In the lab, Mo2C (phase not stated) shows a work function of 4.74 eV. Calculations on a (010) slab of molybdenum hemicarbide (Pbcn, orthorhombic) (9.1-Å-thick slab) with revPBE yield a WF of 3.64 eV.
With r²SCAN, we obtain for the (10-10) surface of TiNbRu4Al2 (R-3m) (6.2 Å film) a WF of 4.20 eV.